Calculated properties

According to HSE12s, Hf₂NiSi₂ [C2/m, no. 12] ((001) plane strained biaxially by -2.4%) has a computed bandgap of 0.0 eV.
According to HSE06, LaMnSiN [P4/nmm, no. 129] has a computed bandgap of 0.0 eV.
At the HSE06 level, Zn₂V₃MnO₈ [R-3m, no. 166] ((0001) plane strained biaxially by +1.5%) shows a computed bandgap of 0.0 eV.
At the rev-vdW-DF2 level, Sc₂AlInS₆ [Cm, no. 8] (cell parameters taken from Sc₂AlInSe₆) shows a computed bandgap of 1.0 eV.
According to HSE06, SnSi₅ [R32, no. 155] (cell parameters taken from GeSi₅) has a computed bandgap of 0.7 eV.
According to r²SCANh, C10H22Cl4Se2Sn [C2/c] (at 1 GPa) has a computed bandgap of 4.0 eV.
At the RS-DDH level, LaGeO2Br [I4mm] shows a computed bandgap of 3.3 eV.
At the HISS level, C16H2Br2F10N4 [P-1] (at 2 GPa) shows a computed bandgap of 3.0 eV.
According to LMBJ, CO2-III [Cmce] has a computed bandgap of 10.2 eV.
At the HSE12s level, NiAgCu₂ [P2/m, no. 10] shows a computed bandgap of 0.0 eV.
According to r²SCAN, MgAg₂SiTe₃S [P1, no. 1] has a computed bandgap of 1.5 eV.
According to r²SCAN, Pb5S2SeTe2 [I4mm] (+3% biaxial strain in the (110) plane) has a computed bandgap of 1.0 eV.